## SrY2Te4 (P2/m)
hybrid DFT (HSE06) results
Y–neighbour distance averaged over the 6 closest atoms: 3.088 Å

## Y4Sc2WO12 (P1)
hybrid DFT (HSE06) results
Y–neighbour distance averaged over the 6 closest atoms: 2.276 Å

## Sr₄Y₃Sc₅O₁₆ (Pm)
DFT (r2SCAN) results
Y–neighbour distance averaged over the 6 closest atoms: 2.264 Å
Sc–neighbour distance averaged over the 6 closest atoms: 2.159 Å

## Y₂GaCu₃O₆ (C2/m)
hybrid DFT (HSE06) results
Y–neighbour distance averaged over the 6 closest atoms: 2.269 Å
Ga–neighbour distance averaged over the 6 closest atoms: 2.031 Å

## YLuSi₂O₇ (C2)
DFT (r2SCAN) results
Y–neighbour distance averaged over the 6 closest atoms: 2.276 Å
Lu–neighbour distance averaged over the 6 closest atoms: 2.222 Å

## LaYSe₃ (Fdd2)
hybrid DFT (HSE06) results
Y–neighbour distance averaged over the 6 closest atoms: 2.900 Å

## Li₂YScI₈ (C2/m)
HSE06+D3 results
Y–neighbour distance averaged over the 6 closest atoms: 3.016 Å
Sc–neighbour distance averaged over the 6 closest atoms: 2.899 Å

## monoclinic Y₂O₃ (C2/m)
DFT (r2SCAN) results
Y–neighbour distance averaged over the 6 closest atoms: 2.315 Å

## thortveitite-type Y₂Si₂O₇
DFT-PBEsol results
Y–neighbour distance averaged over the 6 closest atoms: 2.258 Å